Simulation summary

monoclinic ordered FeTe1.5S0.5 (space group Pm, no. 6); r²SCAN; D(E_F) with spin-orbit interaction 0.61 per eV per atom
orthorhombic RbGeI3 (rubidium germanium iodide) (space group P212121, no. 19); r2SCAN+rVV10 shifted to the HSE06 gap; refractive index along the a axis at 589 nm 2.62; index of refraction for b-polarized light (589 nm) 2.52; refractive index n_c at 589 nm 2.49
CsYMgSe3 (space group P21/m); r2SCAN+rVV10; conduction-band effective mass along b 0.30 m₀; electron effective mass m_e* at 2° from a 0.82 m₀; electron effective mass along a direction 2° from the reciprocal axis c* 4.5 m₀
trigonal Ni2AsSe3 (space group P-3m1, no. 164); r2SCAN+rVV10; 450 nm reflectance 61 %; 550 nm reflectance 63 %; 633 nm reflectance 62 %; 650 nm reflectance 62 %
TaW2Mo (space group Imm2); r²SCAN; V_zz(Ta) 2.97 ×10²¹ V/m²; η of the EFG at Ta 0.40; Ta NQCC (absolute value) 228 MHz; highest NQR transition frequency for Ta 48.0 MHz; V_zz(Mo) -1.33 ×10²¹ V/m²; η of the EFG at Mo 0.38
monoclinic C26H32N2O13 (space group C2, no. 5); HSE; calculated smallest valence-to-conduction band separation at the same k-point 4.57 eV; calculated E_gap with SO coupling 4.57 eV
orthorhombic Ag4In3Sn (space group Pmm2, no. 25); r²SCAN; elastic stiffness C11 65.6 GPa; elastic stiffness C12 55.6 GPa; elastic stiffness C13 52.7 GPa; elastic stiffness C22 94.0 GPa; elastic stiffness C23 61.0 GPa; elastic stiffness C33 121 GPa
orthorhombic Ru2PdGa3 (space group Cmmm, no. 65); r²SCAN; average imaginary part of the interband relative permittivity (800–2500 nm) 17
hexagonal Hf4C2SbAs (space group P-6m2, no. 187); r²SCAN; rigidity modulus 71.5 GPa; tensile modulus 188 GPa; Poisson's coefficient ν 0.31; ρ_calc 11.7 g/cm³; bulk modulus 165 GPa; universal anisotropic index 1.4
orthorhombic KTl2CdCl5 (space group Immm, no. 71); r2SCAN+rVV10; effective mass of holes in the c direction 0.39 m₀; b-axis hole mass m_h,b 1.1 m₀; hole mass along the a-axis 6.2 m₀
hexagonal Ti4CuC3 (space group P63/mmc, no. 194); r²SCAN; Ti 3d PDOS per atom integrated over occupied states 2.8; normalized first moment of the occupied Ti 3d projected density of states about E_F -2.80 eV; Cu 3d PDOS per atom integrated over occupied states 9.7; normalized first moment of the occupied Cu 3d projected density of states about E_F -3.17 eV; C 2p PDOS per atom integrated over occupied states 3.4; normalized first moment of the occupied C 2p projected density of states about E_F -3.31 eV
cubic Hf2FeCo (space group Fm-3m, no. 225); r²SCAN; rigidity modulus 82.6 GPa; tensile modulus 211 GPa; Poisson's coefficient ν 0.28; ρ_calc 12.5 g/cm³; bulk modulus 157 GPa; universal anisotropic index 0.11
monoclinic Y2Ir2Ga3 (space group C2/m, no. 12); r²SCAN; DOS at the Fermi level 0.44 per eV per atom
cubic K6EuBr8 (space group Fm-3m, no. 225); r2SCAN+rVV10; mean K Bader volume 22.1 Å3; mean Eu Bader volume 21.1 Å3; mean Br Bader volume 46.0 Å3
cubic TmBi (thulium bismuthide) (space group Fm-3m, no. 225); r2SCAN+rVV10; unscreened Drude ħω_p 2.35 eV; lowest bulk plasmon energy 13.20 eV; solar absorptance α_s (opaque) 58 %; luminous transmittance of a 10 nm thick film 31 %; average imaginary part of the interband relative permittivity (800–2500 nm) 8.5
In8As (space group I4/mmm); r²SCAN; volume-normalized absorption cross section of a small nanosphere in water (400–700 nm) 6.0 μm²/μm³; volume-normalized absorption cross section of a small nanosphere in water (700–1350 nm) 1.5 μm²/μm³